Computed values

Q: What does HSE06 hybrid DFT give for the Hf self-interstitial (Hf_i) in monoclinic hafnium oxide (P2_1/c, monoclinic) (charge +3, spin 1/2, about C1 symmetry, nucleus: Hf with 7 O at 2.02 to 2.38 Å and 1 Hf at 2.56 Å, part of the defect and with the most spin) (remark: hardly checked against measurements for such a metal; the orbital term is left out, and may be large; the isotropic part lacks core polarization)?
A: The principal component of A(¹⁷⁷Hf) with the smallest absolute value is -18.6 MHz, the intermediate-magnitude principal value of the ¹⁷⁷Hf hyperfine tensor is 22.7 MHz and the principal component of A(¹⁷⁷Hf) with the largest absolute value is -28.3 MHz.